{"compound": "rhombohedral Sr3As", "space_group": "#166", "method": "r2SCAN+rVV10", "mean imaginary part of the interband dielectric function from 800 to 2500 nm": 11}
{"compound": "rhombohedral RbIn2AcI6", "space_group": "#146", "method": "r2SCAN+rVV10", "minimum actinium–iodine bond distance d_min [Å]": 3.25, "minimum indium–iodine bond distance d_min [Å]": 3.42, "minimum rubidium–iodine bond distance d_min [Å]": 3.56}
{"compound": "rhombohedral cesium manganese chloride", "space_group": "#166", "method": "r2SCAN+U+rVV10", "maximum sphere-projected spin moment [μB]": 4.47}
{"compound": "ScPd6In5", "space_group": "Cmmm", "method": "r²SCAN", "perceptual lightness L*": 77, "CIE a*": 0.00, "yellowness (b*)": 3, "CIELAB chroma": 3}
{"compound": "monoclinic potassium heptafluoroniobate", "space_group": "#14", "method": "r²SCAN", "minimum niobium–fluorine bond distance d_min [Å]": 1.94, "minimum potassium–fluorine bond distance d_min [Å]": 2.63}
{"compound": "orthorhombic Ge2IF3", "space_group": "#20", "method": "r2SCAN + SOC", "depth of the split-off band below the valence-band maximum [eV]": 0.39, "valence-band spin-splitting energy [meV]": 20, "valence-band spin-splitting strength α_v [eV Å]": 0.17, "spin-orbit-induced spin splitting in the conduction band [meV]": 28}
{"compound": "monoclinic KAg3Po2", "space_group": "#12", "method": "r2SCAN+rVV10", "potassium 3p occupation number per atom": 6.0, "mean energy of the filled potassium 3p states measured from the Fermi level [eV]": -14.88, "silver 4d occupation number per atom": 9.9, "mean energy of the filled silver 4d states measured from the Fermi level [eV]": -4.50, "polonium 6p occupation number per atom": 4.8, "mean energy of the filled polonium 6p states measured from the Fermi level [eV]": -2.54}
{"compound": "monoclinic Rb3LaAc2O6", "space_group": "#12", "method": "r²SCAN", "electron effective mass [m_e]": 0.54}
{"compound": "orthorhombic K2MgBeP2", "space_group": "#72", "method": "r2SCAN+rVV10", "electron effective mass along [100] [m_e]": 0.35, "c-axis electron effective mass [m_e]": 0.36, "m_e*[010] [m_e]": 1.3}
{"compound": "Ba3Sc2(PO4)4", "space_group": "P21/c", "method": "r²SCAN", "V_zz at the Sc nucleus [×10²¹ V/m²]": 0.89, "EFG asymmetry (Sc)": 0.87, "modulus of the scandium nuclear quadrupole coupling e²Qq/h [MHz]": 4.75, "maximum scandium nuclear quadrupole resonance (NQR) frequency [MHz]": 0.935}
{"compound": "trigonal RaSr2Bi2", "space_group": "#164", "method": "r2SCAN shifted to the HSE06 gap + SOC", "computed excess of the optical onset over the energy gap [eV]": 0.19, "threshold energy for direct absorption of 10 per micrometer [eV]": 1.66, "α at 589 nm (direct transitions only) [per μm]": 22, "maximum theoretical PV efficiency for a 0.5-micrometer-thick absorber (direct absorption only) [%]": 26.9}
{"compound": "rhombohedral Mg3Ni5O8", "space_group": "#166", "method": "r2SCAN+U", "VB effective density of states at room temperature [cm⁻³]": 4.1e+19, "spacing between the uppermost valence band and the next one of like spin [eV]": 0.00, "absolute VBM↑–VBM↓ separation [eV]": 0.30}
{"compound": "orthorhombic PdAu5", "space_group": "#65", "method": "r²SCAN", "rigidity modulus [GPa]": 25.1, "Young's modulus [GPa]": 71.6, "Poisson's ratio": 0.42, "volumetric mass density [g cm⁻³]": 17.7, "bulk modulus of elasticity [GPa]": 158, "universal anisotropy index A^U": 1.1}
{"compound": "monoclinic Zr2TaTe6", "space_group": "#12", "method": "r2SCAN+rVV10", "minimum tantalum–tellurium bond distance d_min [Å]": 2.81, "minimum zirconium–tellurium bond distance d_min [Å]": 2.89}
{"compound": "orthorhombic Na3SrEu2Sb3", "space_group": "#38", "method": "r2SCAN+rVV10", "computed SOC-corrected band gap [eV]": 0.00}
{"compound": "monoclinic Mg3FeO4", "space_group": "#11", "method": "HSE", "computed bandgap [eV]": 2.89}